Interstitial Fe in wurtzite AlN [P63mc] was studied in HSE06 (remark: a lower state may be missing; less sure for a partly filled d or f shell; a charge may not be stable; the host's gap may be too narrow; this method missed its lab check), where its ε(3+/2+) − Ev equals 0.21 eV and its Ec − ε(3+/2+) equals 5.39 eV. Within r2SCAN, substitutional Re on the Si site in α-quartz SiO2 [P3221] (net magnetization 2 μB (q = +1), 1 μB (q = 0)) (remark: this method missed its lab check) is found to have an ε(+/0) − Ev of 3.08 eV and a donor ionization energy (+/0) of 3.52 eV. Substitutional In on the Al site in alpha-AlF3 [R-3c] was studied in r2SCAN with HSE06 band edges (remark: a charge may not be stable; the host's gap may be too narrow), where its acceptor ionization energy (0/-) equals 9.14 eV, its Ec − ε(0/-) equals 1.37 eV, its ε(-/2-) − Ev equals 9.30 eV and its Ec − ε(-/2-) equals 1.21 eV. Within r2SCAN+rVV10 + SOC, silicon vacancy in free-standing single-layer MoSi2N4 (remark: an unsure charge correction; such values missed their lab check) is found to have an ε(-/2-) − Ev of 1.01 eV, an Ec − ε(-/2-) of 0.90 eV and a (-1/-2) transition level referenced to vacuum of -4.47 eV. The Ir interstitial in baddeleyite-type HfO2 (net magnetization 1 μB (q = +2), 0 μB (q = +1)) was studied in HSE06, where its ε(2+/+) − Ev equals 2.33 eV and its Ec − ε(2+/+) equals 3.39 eV. Substitutional As on the Si site in β-Si3N4 (net magnetization 1 μB (q = -4), 0 μB (q = -5)) was studied in DD-r2SCAN (remark: it has rearranged away from the named sites; one charge is never the lowest (negative U); an unsure charge correction), where its ε(4-/5-) − Ev equals 6.06 eV and its Ec − ε(4-/5-) equals 0.89 eV. Within r2SCAN+rVV10 + SOC, Br on Te's site in free-standing monolayer 2H-MoTe2 (remark: such values missed their lab check) is found to have an ε(+/0) − Ev of 0.63 eV, a donor ionization energy (+/0) of 0.41 eV, a (+1/0) transition level referenced to vacuum of -4.31 eV, an acceptor ionization energy (0/-) of 1.17 eV, an Ec − ε(0/-) of -0.14 eV and a (0/-1) transition level referenced to vacuum of -3.77 eV. Within r2SCAN, a pair made of substitutional Li on the Ga site and the H interstitial in beta-Ga2O3 (ground-state configuration in each charge state) (remark: not checked against measurements) is found to have an ε(+/0) − Ev of 0.33 eV, a dε(+1/0)/dP, referenced to the VBM of -8 meV/GPa and a pressure derivative of the (+1/0) level depth below the conduction-band minimum of 53 meV/GPa. B on O's site in cubic SrTiO3 [Pm-3m] was studied in r2SCAN with HSE06 band edges + a hydrogenic model with r2SCAN's band mass (remark: the host's gap is unsure), where its ε(4+/3+) − Ev equals 3.31 eV, its Ec − ε(4+/3+) equals 0.02 eV, its ε(3+/2+) − Ev equals 3.32 eV, its Ec − ε(3+/2+) equals 0.01 eV, its ε(2+/+) − Ev equals 3.33 eV and its Ec − ε(2+/+) equals 0.00 eV. A single vacancy in Si (net magnetization 1 μB (q = -1), 0 μB (q = -2)) was studied in HISS (remark: the spin is unsure; this method missed its lab check), where its ε(-/2-) − Ev equals 1.27 eV and its Ec − ε(-/2-) equals 0.15 eV. Within HSE06, N occupying the oxygen site in amorphous 3:1:2 In-Ga-Zn oxide (O site, originally CN = 4 with r(O–In) = 2.10, 2.18, 2.21, 2.27 Å) (remark: a learned potential made the glass; not checked against measurements, and a related check on crystals missed; one site in one model; includes a lasting rearrangement of the glass) is found to have an ε(+/-) − Ev of 1.57 eV. Within DD-RSH-CAM, the Cl interstitial in monoclinic ZrO2 (remark: a lower state may be missing; a charge may not be stable; this method missed its lab check) is found to have an ε(+/0) − Ev of 2.52 eV, a donor ionization energy (+/0) of 3.77 eV, an acceptor ionization energy (0/-) of 2.73 eV and an Ec − ε(0/-) of 3.56 eV. Within DD-RSH-CAM, substitutional Zr on the B site in Al7BN8 [Cm] (ordered alloy) (remark: less sure for a partly filled d or f shell; this method missed its lab check) is found to have an ε(+/0) − Ev of 4.65 eV and a donor ionization energy (+/0) of 1.27 eV. Within r2SCAN+rVV10 with HSE06 band edges, substitutional I on the Te site in ZnTe (remark: spin-orbit coupling matters here, and is left out; this method missed its lab check) is found to have an ε(+/-) − Ev of 2.09 eV and an Ec − ε(+/-) of 0.23 eV. N_S in free-standing monolayer 1T-ZrS2 was studied in dielectric-dependent range-separated hybrid r2SCAN (remark: such values missed their lab check), where its ε(+/-) − Ev equals 0.66 eV, its Ec − ε(+/-) equals 2.19 eV and its (+1/-1) transition level referenced to vacuum equals -6.84 eV. A vacancy of Ge next to interstitial F in zinc-blende SiGe [F-43m] (an ordered alloy, in its lowest form at each charge) was studied in r2SCAN (remark: the spin is unsure; one charge would lose its carrier to a band; not checked against measurements), where its ε(-/2-) − Ev equals 0.83 eV, its dε(-1/-2)/dP, referenced to the VBM equals -4 meV/GPa and its pressure derivative of the (-1/-2) level depth below the conduction-band minimum equals -14 meV/GPa. an adatom of Ti on free-standing pentagonal monolayer PdSe2 was studied in dielectric-dependent range-separated hybrid r2SCAN (remark: an unsure charge correction; such values missed their lab check), where its ε(-/2-) − Ev equals 2.88 eV, its Ec − ε(-/2-) equals -0.08 eV and its (-1/-2) transition level referenced to vacuum equals -3.42 eV. Within r2SCAN with HSE06 band edges, the N interstitial in ZnInGaO4 [R3m] (remark: a lower state may be missing; the host's gap may be too narrow) is found to have an ε(+/0) − Ev of 2.21 eV and a donor ionization energy (+/0) of 0.82 eV. an adatom of Ni on free-standing monolayer InSe was studied in r2SCAN+rVV10 + SOC (remark: the same atoms are lower as another defect; such values missed their lab check), where its ε(+/0) − Ev equals 1.49 eV, its donor ionization energy (+/0) equals 0.56 eV, its (+1/0) transition level referenced to vacuum equals -4.75 eV, its acceptor ionization energy (0/-) equals 1.54 eV, its Ec − ε(0/-) equals 0.51 eV and its (0/-1) transition level referenced to vacuum equals -4.70 eV. C substitutional at the Te site of freestanding single-layer GaTe was studied in r2SCAN+rVV10 + SOC (remark: such values missed their lab check), where its acceptor ionization energy (0/-) equals 0.74 eV, its Ec − ε(0/-) equals 0.97 eV, its (0/-1) transition level referenced to vacuum equals -4.66 eV, its ε(-/2-) − Ev equals 2.35 eV, its Ec − ε(-/2-) equals -0.64 eV and its (-1/-2) transition level referenced to vacuum equals -3.06 eV. Within DD-RSH-CAM, substitutional P on the F site in fluorite CaF2 (remark: the host's gap may be too wide) is found to have an ε(4+/2+) − Ev of 6.86 eV, an Ec − ε(4+/2+) of 6.48 eV, an ε(2+/+) − Ev of 7.38 eV, an Ec − ε(2+/+) of 5.96 eV, an ε(+/0) − Ev of 8.11 eV and a donor ionization energy (+/0) of 5.23 eV. Within HSE06, interstitial W inside the layer in free-standing monolayer WSe2 (2H) under 2% biaxial tension (remark: the same atoms are lower as another defect; such values missed their lab check) is found to have an ε(+/0) − Ev of 0.53 eV, a donor ionization energy (+/0) of 1.26 eV and a (+1/0) transition level referenced to vacuum of -5.03 eV. Within r2SCAN with HSE06 band edges, substitutional Re on the C site in 3C-SiC (remark: spin-orbit coupling matters here, and is left out; less sure for a partly filled d or f shell; an unsure finite-size correction) is found to have an ε(3+/2+) − Ev of 0.39 eV and an Ec − ε(3+/2+) of 1.84 eV. C_Se in free-standing monolayer 1T-ZrSe2 was studied in r2SCAN+rVV10 + SOC (remark: a shallow level, mostly set by the cell's size; depends on the cell's size; one charge is never the lowest in HSE06 (negative U); such values missed their lab check), where its ε(-/2-) − Ev equals 0.40 eV, its Ec − ε(-/2-) equals 0.29 eV and its (-1/-2) transition level referenced to vacuum equals -5.44 eV. Substitutional P on the Nb site in ferroelectric LiNbO3 was studied in r2SCAN with HSE06 band edges (remark: the host's gap is unsure; the carriers probably lie mostly on the host's atoms), where its ε(4+/2+) − Ev equals 1.61 eV, its Ec − ε(4+/2+) equals 3.42 eV, its ε(2+/0) − Ev equals 1.75 eV and its Ec − ε(2+/0) equals 3.28 eV. Cu on Hf's site in HfZrO4 [P-1] (an ordered alloy) was studied in G0W0@r2SCAN + r2SCAN relaxation energies (remark: less sure for a partly filled d or f shell; the carriers may be the host's own; a charge may not be stable; the host's gap may be too narrow; not converged with the cell's size; not checked against measurements), where its ε(3+/+) − Ev equals 0.14 eV. Substitutional Ni on the Al site in GaAl7N8 [Cm] (chemically ordered alloy, 2a site, 4 N neighbors, mean bond length 1.90 Å) was studied in DD-RSH-CAM (remark: less sure for a partly filled d or f shell; this method missed its lab check), where its ε(+/0) − Ev equals 0.35 eV, its donor ionization energy (+/0) equals 5.63 eV, its acceptor ionization energy (0/-) equals 2.20 eV and its Ec − ε(0/-) equals 3.79 eV. Er on B's site in h-BN [P63/mmc] was studied in r2SCAN+rVV10 with HSE06 band edges + a polaron self-interaction correction (remark: may be too deep; the host's gap may be too narrow; 4f levels left out), where its ε(+/0) − Ev equals 1.13 eV and its donor ionization energy (+/0) equals 4.38 eV. Within r2SCAN+rVV10, N on S's site beside N on S's site in the same plane in free-standing monolayer 2H-MoS2 (remark: such values missed their lab check) is found to have an ε(+/0) − Ev of -0.21 eV, a donor ionization energy (+/0) of 1.98 eV, a (+1/0) transition level referenced to vacuum of -6.37 eV, an acceptor ionization energy (0/-) of 1.02 eV, an Ec − ε(0/-) of 0.74 eV and a (0/-1) transition level referenced to vacuum of -5.14 eV. Substitutional Ag on the Cd site in wurtzite CdSe was studied in HSE06 (remark: spin-orbit coupling matters here, and is left out; less sure for a partly filled d or f shell), where its acceptor ionization energy (0/-) equals 0.39 eV and its Ec − ε(0/-) equals 1.20 eV. Substitutional Sr on the Sn site in rutile SnO2 was studied in HSE06 (remark: the host's gap may be too narrow), where its ε(2+/+) − Ev equals 0.57 eV, its Ec − ε(2+/+) equals 2.29 eV, its ε(+/-) − Ev equals 0.76 eV, its Ec − ε(+/-) equals 2.10 eV, its ε(-/2-) − Ev equals 1.13 eV and its Ec − ε(-/2-) equals 1.73 eV. H adatom defect on a suspended 1T-SnS2 monolayer was studied in r2SCAN+rVV10 (remark: such values missed their lab check), where its ε(+/0) − Ev equals 1.49 eV, its donor ionization energy (+/0) equals 0.46 eV, its (+1/0) transition level referenced to vacuum equals -5.62 eV, its acceptor ionization energy (0/-) equals 2.05 eV, its Ec − ε(0/-) equals -0.09 eV and its (0/-1) transition level referenced to vacuum equals -5.07 eV.